Calculated properties

We ran PW6B95-D3(BJ)//ωB97X-D3(BJ) on the gas-phase formation of HfCl<sub>3</sub>I and HCl from HfCl<sub>4</sub> and HI by protonolysis (remark: the same calculation in ωB97M-V missed its lab check on transition metals' reaction enthalpies) and found that its reaction enthalpy at 298 K is 14.3 kJ/mol. When the gas-phase reaction CH3N(CH3)CHCH2 → CH3NCHCH2 + CH3 is calculated with r2SCAN+rVV10//PBE0-D3(BJ), the reaction enthalpy at 298 K is 253.8 kJ/mol. We ran PW6B95-D3(BJ)//ωB97X-D3(BJ) on the homogeneous gas reaction in which HfCl<sub>4</sub> and SiH<sub>2</sub>I<sub>2</sub> swap ligands to yield HfCl<sub>3</sub>I and SiH<sub>2</sub>ClI (remark: not checked against measurements) and found that its reaction enthalpy at 298 K is 2.3 kJ/mol. When the gas-phase reaction NbH3Cp2 → NbH3Cp + Cp is calculated with ωB97M-V//PBE0-D3(BJ) (remark: not checked against measurements), the reaction enthalpy at 298 K is 461.8 kJ/mol. We ran PBE0-D3(BJ) on the gas-phase reaction Li(NEt2) → LiH + EtN=CHMe (remark: not checked against measurements) and found that its reaction enthalpy at 298 K is 149.7 kJ/mol and its reaction entropy at 298 K and 1 bar is 147 J/(mol K). When the gas-phase reaction GaMe2Cl + NH3 → GaMeCl(NH2) + CH4 is calculated with ωB97M(2)//PBE0-D3(BJ) (remark: not checked against measurements), the reaction enthalpy at 298 K is -54.1 kJ/mol. We ran PW6B95-D3(BJ)//ωB97X-D3(BJ) on the gas-phase addition WOF4 + CH3OH → W(CH3O)(OH)F4 (remark: not checked against measurements) and found that its reaction enthalpy at 298 K is -56.7 kJ/mol. When the gas-phase reaction SiCl(CH3)3 + Si(NH2)(OSiH3)3 → Si(CH3)3(NHSi(OSiH3)3) + HCl (second reactant: a molecular model of an amino group on oxide; surface modeled: silicon oxynitride) is calculated with PBE0-D3(BJ)//ωB97X-D3(BJ) (remark: not checked against measurements), the reaction enthalpy at 298 K is 35.4 kJ/mol. When the gas-phase insertion Al(CH3)2Cl + SiF2 → Al(SiClF2)(CH3)2 is calculated with r2SCAN-D4//ωB97X-D3(BJ), the reaction enthalpy at 298 K is -82.7 kJ/mol. We ran r2SCAN-D4//ωB97X-D3(BJ) on the gas-phase insertion Co(tmeda)Cl2 + SiH2 → Co(SiH2Cl)(tmeda)Cl (tmeda: tetramethylethylenediamine) (remark: the same calculation in ωB97M-V missed its lab check on transition metals' reaction enthalpies) and found that its reaction enthalpy at 298 K is -218.7 kJ/mol. When the gas-phase insertion SiH4 + GeH2 → GeH3SiH3 is calculated with CCSD(T)//ωB97X-D3(BJ), the reaction enthalpy at 298 K is -176.9 kJ/mol. We ran optB88-vdW//PBE0-D3(BJ) on the gas-phase reaction WOCl3 → WOCl2 + Cl (remark: a ground state's spin is unsure) and found that its reaction enthalpy at 298 K is 378.2 kJ/mol. We ran PBE0-D3(BJ)//ωB97X-D3(BJ) on the gas-phase reaction Mo(CO)5 + SiH3NHSiH3 → MoH(N(SiH3)2)(CO)5 (second reactant: a molecular model of an imide bridge; surface modeled: silicon nitride) (remark: not checked against measurements; the product's new H bridges the metal and a ligand's carbon) and found that its reaction enthalpy at 298 K is 53.1 kJ/mol. When the oxidative addition reaction RhCl(CO)<sub>2</sub> + CH<sub>3</sub>CH<sub>2</sub>I → Rh(C<sub>2</sub>H<sub>5</sub>)ClI(CO)<sub>2</sub> in the gas phase is calculated with CCSD(T)//ωB97X-D3(BJ) (remark: the same calculation in ωB97M-V missed its lab check on transition metals' reaction enthalpies), the reaction enthalpy at 298 K is -81.1 kJ/mol. When the addition MoO<sub>2</sub>F<sub>2</sub>(g) + HCHO(g) → Mo(HCOO)(OH)F<sub>2</sub>(g) is calculated with PBE0-D3(BJ)//ωB97X-D3(BJ) (remark: not checked against measurements), the reaction enthalpy at 298 K is -32.1 kJ/mol. When the gas-phase reaction Al(CH2CHCH2)(C2H5)2 → AlH(CH2CHCH2)(C2H5) + C2H4 is calculated with ωB97M(2)//PBE0-D3(BJ) (remark: the same calculation in ωB97M-V missed its lab check), the reaction enthalpy at 298 K is 119.3 kJ/mol. When the gas-phase formation of SiHCl<sub>2</sub>I and H<sub>2</sub> from SiH<sub>2</sub>Cl<sub>2</sub> and HI by protonolysis is calculated with CCSD(T)//ωB97X-D3(BJ), the reaction enthalpy at 298 K is -61.6 kJ/mol. When the gas-phase reaction WF4 + SiH4 → WHF3 + SiH3F is calculated with PBE0-D3(BJ) (remark: not checked against measurements), the reaction enthalpy at 298 K is -10.6 kJ/mol and the reaction entropy at 298 K and 1 bar is 42 J/(mol K). We ran r2SCAN-D4//ωB97X-D3(BJ) on the gas-phase ligand exchange TiF4 + Si2H6 → TiHF3 + SiH3SiH2F (remark: not checked against measurements) and found that its reaction enthalpy at 298 K is 94.6 kJ/mol. When the gas-phase reaction NbCl5 + NH3 → NbCl4(NH2) + HCl is calculated with CCSD(T)//PBE0-D3(BJ) (remark: not checked against measurements), the reaction enthalpy at 298 K is 12.2 kJ/mol. When the gas-phase reaction Mo(NEtMe)6 + H2O → Mo(NEtMe)5(OH) + HNEtMe is calculated with ωB97M-V//PBE0-D3(BJ) (remark: not checked against measurements), the reaction enthalpy at 298 K is -39.7 kJ/mol, the Gibbs energy of reaction at 298 K and 1 bar is -58 kJ/mol, the Gibbs energy of reaction at 500 K and 1 bar is -70 kJ/mol and the Gibbs energy of reaction at 700 K and 1 bar is -80 kJ/mol. When the gas-phase ligand-exchange reaction TiF<sub>4</sub> + SiH<sub>3</sub>N(CH<sub>3</sub>)<sub>2</sub> → Ti(N(CH<sub>3</sub>)<sub>2</sub>)F<sub>3</sub> + SiH<sub>3</sub>F is calculated with CCSD(T)//ωB97X-D3(BJ) (remark: not checked against measurements), the reaction enthalpy at 298 K is -22.3 kJ/mol. We ran PBE0-D3(BJ)//ωB97X-D3(BJ) on the gas-phase reaction SiCl3(CH2CH2CH3) + SiH(OSiH3)3 → SiHCl2(CH2CH2CH3) + SiCl(OSiH3)3 (second reactant: a molecular model of a hydride; surface modeled: silica) (remark: not checked against measurements) and found that its reaction enthalpy at 298 K is -5.8 kJ/mol. When the homogeneous gas reaction in which WOCl<sub>4</sub> and AlH(CH<sub>3</sub>)<sub>2</sub> swap ligands to yield WH(O)Cl<sub>3</sub> and Al(CH<sub>3</sub>)<sub>2</sub>Cl is calculated with ωB97M-V//ωB97X-D3(BJ) (remark: not checked against measurements), the reaction enthalpy at 298 K is -102.0 kJ/mol, the Gibbs energy of reaction at 100 °C and 1 bar is -108.9 kJ/mol, the Gibbs energy of reaction at 200 °C and 1 bar is -110.8 kJ/mol, the Gibbs energy of reaction at 300 °C and 1 bar is -112.6 kJ/mol and the Gibbs energy of reaction at 400 °C and 1 bar is -114.3 kJ/mol.